Simulation summary

Ti6Ga2C (P4/mmm, tetragonal) | DFT-PBEsol | formation energy from the elements -0.53 eV per atom
Sr2ZnS2F2 (P-4m2, tetragonal) | DFT (r2SCAN) | formation energy from the elements -2.77 eV per atom
Ti4BN3 (R-3m) | hybrid DFT (HSE06) (remark: doubtful: it includes the strain energy of another functional's geometry) | formation energy from the elements -1.53 eV per atom
BaPtAl3 (I4mm) | DFT (LDA) | formation energy from the elements -0.61 eV per atom
KNaIn2Si2 (P4mm, tetragonal) | GAM | formation energy from the elements 0.24 eV per atom
Sr2TeCl2 (P-3m1, trigonal) | DFT (LDA) | formation energy from the elements -2.56 eV per atom
Ca4AuGa (P4/mmm) | WC | formation energy from the elements -0.46 eV per atom
LiBC (P-6m2) | PBEsol+D3(BJ) | formation energy from the elements -0.42 eV per atom
Pb2Zn3S2Se3 (R3m) | SOGGA | formation energy from the elements -0.44 eV per atom
SrCu2Zn (R-3m) | r2SCAN+D3(BJ)-ATM | formation energy from the elements -0.14 eV per atom
Mg2AlBiO6 (R3, rhombohedral) | DFT-PBEsol | formation energy from the elements -2.20 eV per atom
Ca2ZnNAs (P21/m, monoclinic) | DFT (r2SCAN) | formation energy from the elements -1.05 eV per atom
Hf6ZrTiPd4 (I4mm, tetragonal) | DFT-PBEsol | formation energy from the elements -0.50 eV per atom
La4Zn4As3P (Imm2) | DFT (r2SCAN) | formation energy from the elements -0.98 eV per atom
VNb3 (Fm-3m, cubic) | RPA@r2SCAN | formation energy from the elements 0.04 eV per atom
Ca4Ir2InGaN2 (I4/mmm, tetragonal) | MACE-MPA-0 (machine-learned potential) | formation energy from the elements -0.55 eV per atom